DFT results

| Crystal | Space group | Method | Result |
|---|---|---|---|
| LaAg$_4$Al$_2$ | I4/mmm | r2SCAN | volume 19.3 Å^3/atom |
| TaIr$_2$Ga | I4/mmm | PBEsol | Debye temperature derived from elastic moduli 304.8 K |